First-principles data

When Nb_Sc in Sc4Rh7Ge6 (Im-3m) (1 out of 8) is calculated with r2SCAN, the substitution energy is 1.90 eV.
When a MnPdNiGa(100) slab (I-4m2) (9.5 Å slab) is calculated with HISS, the electronic density of states near the Fermi level (within about 0.2 eV) is 0.316 states/eV per atom, the near-EF spin polarization is -4.00 % and the max. atomic spin moment ms is 4.612 μ_B.